HF-assisted hydrolysis of the Si-Br bond of SiH₂(SiH₃)-Br (cluster model of halogen-etched Si) in water, with 3 extra explicit water molecules and 1 M etchant, via an associative route; r2SCAN-D4/SMD//B3LYP-D4 (remark: this method missed its lab check); free energy of the pre-reaction complex with respect to the isolated reactants at 25 °C: 28.4 kJ/mol; Gibbs free energy of the intermediate (adduct) relative to the separated reactants at 25 °C: 13.5 kJ/mol; ΔG(TS2, Si–Br cleavage + 2 H transfers) vs. separated reactants at 25 °C: 12.1 kJ/mol; G_rel of the product complex (25 °C, reference: infinitely separated reactants): -9.4 kJ/mol
aqueous cleavage of the Si-H bond of Si(SiH3)3-H (a cluster model of silicon) by OH⁻ with N(CH3)4⁺, 1 M pre-complexed etchant, +3 explicit H2O, associative route; ωB97M-V/C-PCM//B3LYP-D4 (remark: this method missed its lab check); free energy of the pre-reaction complex with respect to the isolated reactants at 25 °C: 32.2 kJ/mol; first transition-state free energy referenced to the reactants at infinite separation (silicon–oxygen bond formation, 25 °C): 38.9 kJ/mol; ΔG for forming the first intermediate, an adduct, from the separate reactants at 25 °C: 16.4 kJ/mol; Gibbs free energy of the second intermediate (bond cleaved, new group on the central atom) relative to the separated reactants at 25 °C: 61.7 kJ/mol; G(TS3, 2 H transfers) − ΣG(isolated reactants) at 25 °C: 68.4 kJ/mol; G_rel of the product complex (25 °C, reference: infinitely separated reactants): -61.3 kJ/mol
oxidation of the Si-Si linkage in Si(SiH₃)₂(OH)-SiH₃ (a molecular model of silicon) in aqueous media with Cl₂ as the oxidant, 3 extra explicit waters, c(etchant) = 1 mol/L, oxidation in one step; ωB97M-V/SMD//B3LYP-D4 (remark: this method missed its lab check); free energy of the pre-reaction complex with respect to the isolated reactants at 25 °C: 17.9 kJ/mol; Gibbs energy of the transition state relative to the separated reactants (2 Si-Cl bonds form, Si-Si breaks and Cl-Cl breaks, 25 °C): 73.1 kJ/mol; G_rel of the product complex (25 °C, reference: infinitely separated reactants): -390.6 kJ/mol
aqueous cleavage of the Ta-N bond of TaO(OH)2-NHTaO(OH)2 (a cluster model of the oxidised surface of a nitride of Ta) by HO2⁻ (keeping its O-O bond), explicit solvation by 3 further H2O, 1 mol dm⁻³ etchant, mechanism in which the metal first coordinates the new ligand; LC-ωPBE-D3(BJ)/SMD//B3LYP-D4 (remark: this method missed its lab check; includes the metal's uptake of water; the metal may hold too few waters; forms with a further bridge, which can be much lower, were left out); free energy of the pre-reaction complex with respect to the isolated reactants at 25 °C: -165.3 kJ/mol; ΔG‡(TS1) vs. separated reactants (Ta–O formation + H transfer, 25 °C): -111.1 kJ/mol; ΔG of the intermediate vs. separated reactants (bond intact, new ligand other than H2O on the metal, 25 °C): -177.7 kJ/mol; Gibbs energy at 25 °C of the second transition state, where the tantalum–nitrogen bond breaks, referenced to infinitely separated reactants: -125.3 kJ/mol; G_rel of the product complex (25 °C, reference: infinitely separated reactants): -177.6 kJ/mol
the aqueous cleavage of the Si-C bond of Si(OH)3-CH(SiH3)2 (a cluster model of SiC or SiCO) by acid hydrolysis with H3O⁺, 3 further explicit waters, etchant at 1 mol/L, dissociative path; r2SCAN-D4/SMD//B3LYP-D4 (remark: this method missed its lab check; probably too high, as the hydronium must stay beside the bond); free energy of the pre-reaction complex with respect to the isolated reactants at 25 °C: 22.6 kJ/mol; G_rel of the first TS (H transfer) at 25 °C, referenced to the free reactants: 161.4 kJ/mol; G_rel of the first intermediate (uncleaved bond) at 25 °C, referenced to the free reactants: 144.6 kJ/mol; Gibbs energy of the second transition state relative to the separated reactants (Si-C breaks, 25 °C): 151.1 kJ/mol; G_rel of Int2 (bond cleaved without replacement, T = 25 °C, isolated reactants as zero): 109.5 kJ/mol; G_rel of the product complex (25 °C, reference: infinitely separated reactants): -47.7 kJ/mol
aqueous cleavage of the Si-O bond of SiH-O at a corner of the cage Si4O6, whose other corners bear H (a cluster model of hydrogen silsesquioxane) by HF, with 3 extra explicit water molecules and 1 M etchant, via an associative route; LC-ωPBE-D3(BJ)/SMD//B3LYP-D4 (remark: this method missed its lab check); free energy of the pre-reaction complex with respect to the isolated reactants at 25 °C: 32.8 kJ/mol; ΔG‡(TS1) vs. separated reactants (Si–F formation + H transfer, 25 °C): 39.9 kJ/mol; Gibbs free energy of the intermediate (adduct) relative to the separated reactants at 25 °C: 26.5 kJ/mol; G_rel of the product complex (25 °C, reference: infinitely separated reactants): -48.3 kJ/mol
H₃PO₄-induced splitting of Al(OH)F(H₂O)-OAl(OH)₂(H₂O) (Al₂O₃ model cluster) at its Al–O bond under aqueous conditions, explicit solvation by 3 further H2O, 1 mol dm⁻³ etchant, mechanism in which the metal first coordinates the new ligand; LC-ωPBE-D3(BJ)/SMD//B3LYP-D4 (remark: this method missed its lab check; includes the metal's uptake of water; the metal may hold too few waters; forms with a further bridge, which can be much lower, were left out); free energy of the pre-reaction complex with respect to the isolated reactants at 25 °C: -19.5 kJ/mol; first transition-state free energy referenced to the reactants at infinite separation (aluminum–oxygen bond formation, 25 °C): 0.4 kJ/mol; ΔG of the intermediate vs. separated reactants (bond intact, new ligand other than H2O on the metal, 25 °C): -63.5 kJ/mol; ΔG(TS2, Al–O cleavage + H transfer) vs. separated reactants at 25 °C: -18.5 kJ/mol; G_rel of the product complex (25 °C, reference: infinitely separated reactants): -34.0 kJ/mol
H₃O⁺-mediated hydrolytic cleavage of the Si–Si bond in the silicon model cluster SiH₂(SiH₃)-SiH₃ in aqueous acid, direct reaction in 1 M etchant without forming an adduct, 3 extra explicit solvent waters; ωB97M-V/SMD//B3LYP-D4 (remark: this method missed its lab check; probably too high, as the hydronium must stay beside the bond); free energy of the pre-reaction complex with respect to the isolated reactants at 25 °C: 35.9 kJ/mol; Gibbs free energy of the transition state (Si–O formation, Si–Si cleavage and 2 H transfers) relative to the separated reactants at 25 °C: 178.2 kJ/mol; G_rel of the product complex (25 °C, reference: infinitely separated reactants): -18.8 kJ/mol
aqueous-phase Si-N cleavage by HF + AcOH in Si(NH₂)₃-NHSiH₃ (SiN cluster model), 1 M pre-complexed etchant, +3 explicit H2O, associative route; ωB97M-V/C-PCM//B3LYP-D4 (remark: this method missed its lab check); free energy of the pre-reaction complex with respect to the isolated reactants at 25 °C: 0.6 kJ/mol; first transition-state free energy referenced to the reactants at infinite separation (silicon–fluorine bond formation, 25 °C): 14.1 kJ/mol; ΔG for forming the first intermediate, an adduct, from the separate reactants at 25 °C: -43.3 kJ/mol; ΔG of TS2 vs. separated reactants (H transfer, 25 °C): -25.4 kJ/mol; ΔG of the second intermediate vs. separated reactants (adduct, 25 °C): -33.9 kJ/mol; relative Gibbs energy of TS3 (Si-N scission, 25 °C, separated reactants = 0): -12.2 kJ/mol
aqueous cleavage of the Si-C bond of Si(OH)3-CH=CH2 (a cluster model of a low-k film, as made or after a plasma) by acid hydrolysis with H3O⁺, direct reaction in 1 M etchant without forming an adduct, 3 extra explicit solvent waters; ωB97M-V/SMD//B3LYP-D4 (remark: this method missed its lab check; probably too high, as the hydronium must stay beside the bond); free energy of the pre-reaction complex with respect to the isolated reactants at 25 °C: 28.4 kJ/mol; G_rel of the first TS (H transfer) at 25 °C, referenced to the free reactants: 139.2 kJ/mol; Gibbs energy change on forming the intermediate (bond not yet broken) from the isolated reactants at 25 °C: 90.5 kJ/mol; Gibbs energy of the second transition state relative to the separated reactants (Si-O forms and Si-C breaks, 25 °C): 95.8 kJ/mol; G_rel of the product complex (25 °C, reference: infinitely separated reactants): -55.5 kJ/mol
the aqueous cleavage of the Al-N bond of [Al(OH)3-NH2]⁻ (a cluster model of AlN in an alkali) by F⁻, 3 further explicit waters, etchant at 1 mol/L, a path on which the metal first binds the new group; DLPNO-CCSD(T)/CBS//B3LYP-D4 plus ωB97M-V/SMD solvation (remark: this method missed its lab check; continuum solvation is poor at so high a charge; includes the metal's uptake of water; the metal may hold too few waters); free energy of the pre-reaction complex with respect to the isolated reactants at 25 °C: -4.8 kJ/mol; first transition-state free energy referenced to the reactants at infinite separation (aluminum–fluorine bond formation, 25 °C): 40.1 kJ/mol; ΔG of the intermediate vs. separated reactants (bond intact, new ligand other than H2O on the metal, 25 °C): -0.8 kJ/mol; Gibbs energy at 25 °C of the second transition state, where the aluminum–nitrogen bond breaks, referenced to infinitely separated reactants: 7.7 kJ/mol; G_rel of the product complex (25 °C, reference: infinitely separated reactants): -10.5 kJ/mol
oxidation of the Si–Ge bond in SiH₂(GeH₃)-GeH₃ (a cluster model of SiGe) by aqueous H₂O₂ in the presence of F⁻, nonconcerted oxidation, 3 additional explicit H₂O, 1 M preformed etchant complex; PBE0-D3(BJ)/SMD//B3LYP-D4 (remark: this method missed its lab check); free energy of the pre-reaction complex with respect to the isolated reactants at 25 °C: 20.5 kJ/mol; ΔG‡(TS1) vs. separated reactants (Si–O formation + H transfer, 25 °C): 71.2 kJ/mol; Gibbs free energy of the intermediate (adduct) relative to the separated reactants at 25 °C: 69.5 kJ/mol; TS2 free energy at 25 °C referenced to infinitely separated reactants (Ge-O bond making, Si-Ge and O-O bond breaking, H transfer): 94.0 kJ/mol; G_rel of the product complex (25 °C, reference: infinitely separated reactants): -382.3 kJ/mol
Si(OSiH₃)(OH)F–OSiH₃ + H2O (aqueous Si–O cleavage, SiO₂ cluster model), microsolvated by 3 additional waters, in pure water, associative channel; ωB97M-V/C-PCM//B3LYP-D4 (remark: this method missed its lab check); free energy of the pre-reaction complex with respect to the isolated reactants at 25 °C: 16.7 kJ/mol; first transition-state free energy referenced to the reactants at infinite separation (silicon–oxygen bond formation, 25 °C): 39.3 kJ/mol; ΔG for forming the first intermediate, an adduct, from the separate reactants at 25 °C: 33.9 kJ/mol; G_rel of the 2nd TS (3 H transfers, T = 25 °C, zero at isolated reactants): 69.3 kJ/mol; ΔG of the second intermediate vs. separated reactants (adduct, 25 °C): 50.1 kJ/mol; relative Gibbs energy of TS3 (Si-O scission, 25 °C, separated reactants = 0): 53.6 kJ/mol
the aqueous cleavage of the Si-O bond of Si(OH)3-OH by HF, no further explicit waters, etchant at 1 mol/L, associative path; r2SCAN-D4/SMD//B3LYP-D4 (remark: this method missed its lab check); free energy of the pre-reaction complex with respect to the isolated reactants at 25 °C: 2.7 kJ/mol; ΔG‡(TS1) vs. separated reactants (Si–F formation + H transfer, 25 °C): 88.3 kJ/mol; Gibbs free energy of the intermediate (adduct) relative to the separated reactants at 25 °C: 0.5 kJ/mol; G_rel of the product complex (25 °C, reference: infinitely separated reactants): -36.6 kJ/mol
aqueous cleavage of the Si-O bond of Si(CH3)3-OSi(OH)3 (a cluster model of a silylated oxide or low-k film) by water (helped by NH3), direct reaction in 1 M etchant without forming an adduct, 3 extra explicit solvent waters; LC-ωPBE-D3(BJ)/SMD//B3LYP-D4 (remark: this method missed its lab check); free energy of the pre-reaction complex with respect to the isolated reactants at 25 °C: 11.7 kJ/mol; Gibbs energy of the transition state relative to the separated reactants (Si-O forms, Si-O breaks and H transfer, 25 °C): 90.5 kJ/mol; G_rel of the product complex (25 °C, reference: infinitely separated reactants): 24.3 kJ/mol
the aqueous cleavage of the In-O bond of In(OH)2(H2O)-OSn(OH)3 (a cluster model of an oxide of In, Ga, Zn or Sn, such as IGZO or ITO) by oxalic acid, 3 further explicit waters, etchant at 1 mol/L, a path on which the metal first binds the new group; ωB97M-V/SMD//B3LYP-D4 (remark: this method missed its lab check; includes the metal's uptake of water; the metal may hold too few waters; forms with a further bridge, which can be much lower, were left out); free energy of the pre-reaction complex with respect to the isolated reactants at 25 °C: -6.3 kJ/mol; first transition-state free energy referenced to the reactants at infinite separation (indium–oxygen bond formation, 25 °C): 30.2 kJ/mol; Gibbs free energy of the first intermediate (bond intact, new non-water ligand on the metal) relative to the separated reactants at 25 °C: -56.4 kJ/mol; ΔG(IM2) relative to isolated reactants (bond unbroken, new metal-bound group other than H₂O, T = 25 °C): -84.1 kJ/mol; relative Gibbs energy of TS3 (In-O scission, 25 °C, separated reactants = 0): -28.6 kJ/mol; G_rel of the product complex (25 °C, reference: infinitely separated reactants): -34.5 kJ/mol
aqueous acid attack by H₃O⁺ on cluster-modeled SiGe (GeH₂(SiH₃)-SiH₃) with hydrolytic Ge-Si bond rupture, direct reaction in 1 M etchant without forming an adduct, 3 extra explicit solvent waters; ωB97M-V/SMD//B3LYP-D4 (remark: this method missed its lab check); free energy of the pre-reaction complex with respect to the isolated reactants at 25 °C: 35.9 kJ/mol; relative Gibbs energy of the TS at 25 °C (Ge-O formation, Ge-Si cleavage and 2 H transfers, separated reactants = 0): 204.9 kJ/mol; G_rel of the product complex (25 °C, reference: infinitely separated reactants): 34.6 kJ/mol
Si-N bond breaking by HF(aq) in a cluster model of polysilazane or H-rich silicon nitride (SiH(NH₂)₂-NHSiH₃), with 3 extra explicit water molecules and 1 M etchant, via an associative route; r2SCAN-D4/SMD//B3LYP-D4 (remark: this method missed its lab check); free energy of the pre-reaction complex with respect to the isolated reactants at 25 °C: 3.2 kJ/mol; first transition-state free energy referenced to the reactants at infinite separation (silicon–fluorine bond formation, 25 °C): 10.5 kJ/mol; ΔG for forming the first intermediate, an adduct, from the separate reactants at 25 °C: -52.6 kJ/mol; ΔG of the second intermediate vs. separated reactants (adduct, 25 °C): -12.0 kJ/mol; third transition-state free energy at 25 °C for silicon–oxygen bond formation with hydrogen transfer, referenced to infinitely separated reactants: 5.1 kJ/mol; ΔG(INT3, adduct) vs. separated reactants at 25 °C: -68.4 kJ/mol
the aqueous cleavage of the Si-N bond of Si(NH2)3-NHSiF3 (a cluster model of silicon nitride) by HF with H3O⁺, 3 further explicit waters, etchant at 1 mol/L, its parts already together, associative path; ωB97M-V/C-PCM//B3LYP-D4 (remark: this method missed its lab check); free energy of the pre-reaction complex with respect to the isolated reactants at 25 °C: -22.2 kJ/mol; ΔG‡(TS1) vs. separated reactants (Si–O formation + H transfer, 25 °C): -9.8 kJ/mol; ΔG for forming the first intermediate, an adduct, from the separate reactants at 25 °C: -31.3 kJ/mol; ΔG of the second intermediate vs. separated reactants (adduct, 25 °C): -84.4 kJ/mol; ΔG‡ for H transfer via TS3 measured from the separated reactants at 25 °C: -69.6 kJ/mol; ΔG(INT3, adduct) vs. separated reactants at 25 °C: -78.7 kJ/mol
cleavage of the Si–O bond by aqueous H₂F₃⁻ in the Si(OSiH₃)(OH)₂-OSiH₃ cluster model of SiO₂, with 3 extra explicit water molecules and 1 M etchant, via an associative route; LC-ωPBE-D3(BJ)/SMD//B3LYP-D4 (remark: this method missed its lab check); free energy of the pre-reaction complex with respect to the isolated reactants at 25 °C: 15.9 kJ/mol; first transition-state free energy referenced to the reactants at infinite separation (silicon–fluorine bond formation, 25 °C): 61.2 kJ/mol; Gibbs free energy of the intermediate (adduct) relative to the separated reactants at 25 °C: 35.8 kJ/mol; ΔG(TS2, Si–O cleavage + 2 H transfers) vs. separated reactants at 25 °C: 44.4 kJ/mol; G_rel of the product complex (25 °C, reference: infinitely separated reactants): 18.5 kJ/mol
the aqueous cleavage of the In-P bond of In(OH)2(H2O)-PH2 (a cluster model of InP) by water, no further explicit waters, etchant at 1 mol/L, hydrolysis; DLPNO-CCSD(T)/CBS//B3LYP-D4 plus ωB97M-V/SMD solvation (remark: this method missed its lab check; includes the metal's uptake of water; the metal may hold too few waters); free energy of the pre-reaction complex with respect to the isolated reactants at 25 °C: 8.6 kJ/mol; free energy of activation (ΔG‡) measured from the separate reactants for In-P bond rupture accompanied by In-O bond formation and hydrogen transfer at 25 °C: 136.9 kJ/mol; G_rel of the product complex (25 °C, reference: infinitely separated reactants): 46.6 kJ/mol
Ge-H oxidation of GeH₃-H by H₂O₂(aq), 3 extra explicit waters, c(etchant) = 1 mol/L, oxidation in one step; PBE0-D3(BJ)/SMD//B3LYP-D4 (remark: this method missed its lab check); free energy of the pre-reaction complex with respect to the isolated reactants at 25 °C: 25.7 kJ/mol; ΔG(separated reactants → TS) at 25 °C with Ge–O/H–O forming, Ge–H/O–O breaking and 4 H transferring: 132.0 kJ/mol; G_rel of the product complex (25 °C, reference: infinitely separated reactants): -341.5 kJ/mol
Si–C acid hydrolysis by H₃O⁺(aq) in SiC or SiCO modeled as a Si(OH)₃-C(SiH₃)₃ cluster, with 3 extra explicit water molecules and 1 M etchant, via an associative route; ωB97M-V/SMD//B3LYP-D4 (remark: this method missed its lab check; probably too high, as the hydronium must stay beside the bond); free energy of the pre-reaction complex with respect to the isolated reactants at 25 °C: 30.7 kJ/mol; first transition-state free energy referenced to the reactants at infinite separation (silicon–oxygen bond formation, 25 °C): 92.4 kJ/mol; TS2 free energy relative to the reactants at infinite separation (Si-C breaking, transfer of 3 H, T = 25 °C): 176.6 kJ/mol; G_rel of the product complex (25 °C, reference: infinitely separated reactants): -34.1 kJ/mol
acidic hydrolysis of Si(NHSiH₃)(OSiH₃)(OH)-NHSiH₃ (a SiON cluster model) at the Si-N bond by H₃O⁺ in aqueous solution, with 3 extra explicit water molecules and 1 M etchant, via an associative route; ωB97M-V/SMD//B3LYP-D4 (remark: this method missed its lab check); free energy of the pre-reaction complex with respect to the isolated reactants at 25 °C: 25.9 kJ/mol; first transition-state free energy referenced to the reactants at infinite separation (silicon–oxygen bond formation, 25 °C): 45.9 kJ/mol; ΔG for forming the first intermediate, an adduct, from the separate reactants at 25 °C: 31.5 kJ/mol; ΔG of the second intermediate vs. separated reactants (adduct, 25 °C): 51.1 kJ/mol; ΔG(INT3, adduct) vs. separated reactants at 25 °C: 0.4 kJ/mol; ΔG(TS4) vs. separated reactants (Si–N cleavage, 25 °C): 22.3 kJ/mol
the aqueous cleavage of the Si-O bond of Si(OH)-O at a bridgehead of the cage Si(OSiH2O)3SiH (a cluster model of SiO2) by H3PO4, 3 further explicit waters, etchant at 1 mol/L, associative path; ωB97M-V/SMD//B3LYP-D4 (remark: this method missed its lab check); free energy of the pre-reaction complex with respect to the isolated reactants at 25 °C: 19.7 kJ/mol; first transition-state free energy referenced to the reactants at infinite separation (silicon–oxygen bond formation, 25 °C): 60.1 kJ/mol; Gibbs free energy of the intermediate (adduct) relative to the separated reactants at 25 °C: 53.2 kJ/mol; ΔG(TS2, Si–O cleavage + H transfer) vs. separated reactants at 25 °C: 72.6 kJ/mol; G_rel of the product complex (25 °C, reference: infinitely separated reactants): 22.1 kJ/mol
aqueous cleavage of the Si-O bond of SiH-O at a corner of the cage Si4O6, whose other corners bear H (a cluster model of hydrogen silsesquioxane) by OH⁻, with 3 extra explicit water molecules and 1 M etchant, via an associative route; r2SCAN-D4/SMD//B3LYP-D4 (remark: this method missed its lab check); free energy of the pre-reaction complex with respect to the isolated reactants at 25 °C: 37.8 kJ/mol; ΔG for forming the first intermediate, an adduct, from the separate reactants at 25 °C: 20.9 kJ/mol; ΔG of the second intermediate vs. separated reactants (adduct, 25 °C): -31.3 kJ/mol; relative Gibbs energy of TS3 (Si-O scission, 25 °C, separated reactants = 0): -24.9 kJ/mol; G_rel of the product complex (25 °C, reference: infinitely separated reactants): -101.8 kJ/mol
splitting of the Si–Si bond of the SiGe model cluster SiH₂(OH)-Si(SiH₃)(GeH₃)₂ on reaction with the F⁻ anion under aqueous conditions, with 3 extra explicit water molecules and 1 M etchant, via an associative route; PBE0-D3(BJ)/SMD//B3LYP-D4 (remark: this method missed its lab check); free energy of the pre-reaction complex with respect to the isolated reactants at 25 °C: 19.1 kJ/mol; first transition-state free energy referenced to the reactants at infinite separation (silicon–fluorine bond formation, 25 °C): 51.1 kJ/mol; ΔG for forming the first intermediate, an adduct, from the separate reactants at 25 °C: 38.1 kJ/mol; Gibbs free energy of TS2 (Si–Si bond cleavage) relative to the separated reactants at 25 °C: 54.8 kJ/mol; Gibbs free energy of the second intermediate (bond cleaved, new group on the central atom) relative to the separated reactants at 25 °C: 23.5 kJ/mol; ΔG‡ for H transfer via TS3 measured from the separated reactants at 25 °C: 28.4 kJ/mol
the aqueous cleavage of the Si-O bond of Si(OSiH3)2F-OSiH3 (a cluster model of SiO2) by F⁻ with NH4⁺, 3 further explicit waters, etchant at 1 mol/L, its parts already together, associative path; PBE0-D3(BJ)/SMD//B3LYP-D4 (remark: this method missed its lab check); free energy of the pre-reaction complex with respect to the isolated reactants at 25 °C: 20.3 kJ/mol; first transition-state free energy referenced to the reactants at infinite separation (silicon–fluorine bond formation, 25 °C): 32.8 kJ/mol; ΔG for forming the first intermediate, an adduct, from the separate reactants at 25 °C: 12.2 kJ/mol; relative free energy of TS2 at 25 °C (Si-O bond formation, separated reactants taken as zero): 50.8 kJ/mol; ΔG of the second intermediate vs. separated reactants (adduct, 25 °C): 44.8 kJ/mol; G(TS3, 3 H transfers) − ΣG(isolated reactants) at 25 °C: 76.0 kJ/mol
the aqueous cleavage of the Si-Si bond of Si(OH)3-SiH3 (a cluster model of silicon) by HF with H3O⁺, 3 further explicit waters, etchant at 1 mol/L, its parts already together, associative path; LC-ωPBE-D3(BJ)/SMD//B3LYP-D4 (remark: this method missed its lab check); free energy of the pre-reaction complex with respect to the isolated reactants at 25 °C: 27.3 kJ/mol; ΔG‡(TS1) vs. separated reactants (Si–F formation + H transfer, 25 °C): 64.1 kJ/mol; Gibbs free energy of the intermediate (adduct) relative to the separated reactants at 25 °C: 59.9 kJ/mol; Gibbs free energy of TS2 (Si–Si cleavage with 2 H transfers) relative to the separated reactants at 25 °C: 118.8 kJ/mol; G_rel of the product complex (25 °C, reference: infinitely separated reactants): -95.4 kJ/mol
aqueous cleavage of the Si-N bond of SiCl(OH)2-NHSiH3 (a cluster model of nitride with leftover Cl) by acid hydrolysis with H3O⁺, with 3 extra explicit water molecules and 1 M etchant, via an associative route; LC-ωPBE-D3(BJ)/SMD//B3LYP-D4 (remark: this method missed its lab check); free energy of the pre-reaction complex with respect to the isolated reactants at 25 °C: 35.7 kJ/mol; first transition-state free energy referenced to the reactants at infinite separation (silicon–oxygen bond formation, 25 °C): 57.4 kJ/mol; ΔG for forming the first intermediate, an adduct, from the separate reactants at 25 °C: 34.1 kJ/mol; ΔG of TS2 vs. separated reactants (H transfer, 25 °C): 36.5 kJ/mol; ΔG of the second intermediate vs. separated reactants (adduct, 25 °C): 12.1 kJ/mol; relative Gibbs energy of TS3 (Si-N scission, 25 °C, separated reactants = 0): 44.2 kJ/mol
F⁻-induced Si–Ge bond scission in the SiGe model cluster SiF₃-GeH₃ in water, with 3 extra explicit water molecules and 1 M etchant, via an associative route; ωB97M-V/SMD//B3LYP-D4 (remark: this method missed its lab check); free energy of the pre-reaction complex with respect to the isolated reactants at 25 °C: 37.9 kJ/mol; ΔG for forming the first intermediate, an adduct, from the separate reactants at 25 °C: -22.6 kJ/mol; relative free energy of TS2 at 25 °C (Si-O bond formation, separated reactants taken as zero): -3.8 kJ/mol; ΔG of the second intermediate vs. separated reactants (adduct, 25 °C): -13.5 kJ/mol; relative Gibbs energy of TS3 (Si-Ge scission, 25 °C, separated reactants = 0): 28.7 kJ/mol; relative Gibbs energy of IM3 at 25 °C (bond broken, new group bound to the center, separated reactants = 0): 6.6 kJ/mol
scission of the Si-N bond of Si(NH₂)₂(OH)-NHSiH₃ (a Si3N4 model cluster) by HF₂⁻ in aqueous solution, with 3 extra explicit water molecules and 1 M etchant, via an associative route; DLPNO-CCSD(T)/CBS//B3LYP-D4 plus ωB97M-V/SMD solvation (remark: this method missed its lab check); free energy of the pre-reaction complex with respect to the isolated reactants at 25 °C: 23.8 kJ/mol; first transition-state free energy referenced to the reactants at infinite separation (silicon–fluorine bond formation, 25 °C): 45.5 kJ/mol; ΔG for forming the first intermediate, an adduct, from the separate reactants at 25 °C: -34.8 kJ/mol; ΔG of the second intermediate vs. separated reactants (adduct, 25 °C): 52.9 kJ/mol; ΔG(INT3, adduct) vs. separated reactants at 25 °C: 11.7 kJ/mol; G_rel of the product complex (25 °C, reference: infinitely separated reactants): -44.6 kJ/mol